BLYP run on NbV2MoS6 (R3), +1.5% biaxial strain in the (0001) plane (remark: doubtful: it relaxed to a cell whose proportions differ from the given one's by over 8%) finished: net spin moment = 0.30 Bohr magnetons per atom
DFT (PBEsol) run on R-phase BiFeO3 (remark: doubtful: it includes the strain energy of another functional's geometry) finished: formation enthalpy = -1.34 eV/atom
PBE+U run on HfTiO4 (No. 119), +2% biaxial strain in the (001) plane finished: V/N = 13.4 Å³/atom
DFT (r2SCAN) run on WMoO5 (No. 38), +1.2% biaxial strain in the (001) plane finished: unit cell dimension a = 3.835 Å, b lattice parameter = 3.781 Å, lattice parameter c = 12.95 Å, D_calc = 6.364 g/cm3, average distance from each atom to its closest neighbor = 1.908 Å, minimum first-shell distance around O = 1.832 Å
PET-MAD-S 1.6 (machine-learned potential) run on Al2AsP (No. 156) finished: bulk modulus B = 74 GPa
revTPSS run on PbHgSeTe (R3m) finished: calculated minimum vertical band gap = 0.504 eV
GFN1-xTB (tight binding) run on GeSi3 (Cm) finished: directionally averaged hole effective mass (harmonic mean) = 0.257 mₑ
MS2 run on Lu2Si2O7 (Fd-3m), -1% uniaxial strain along [110] (remark: doubtful) finished: directionally averaged hole effective mass (harmonic mean) = 1.335 mₑ